DFT results

When the H-transfer step from adsorbed CH3C(O)2CHC(CH2)O to the Ru(10-15) surface, CH3C(O)2CHC(CH2)O* → CH3C(O)2CHC(CH)O* + H* is calculated with rev-vdW-DF2 (remark: this method missed its lab check), the activation barrier from the adsorbed reactant is 1.08 eV.
When the reaction MoO2I* → MoO2* + I* on Mo(321) is calculated with r2SCAN+rVV10//rev-vdW-DF2 (remark: the same calculation in rev-vdW-DF2 missed its lab check), the activation barrier from the adsorbed reactant is 0.10 eV.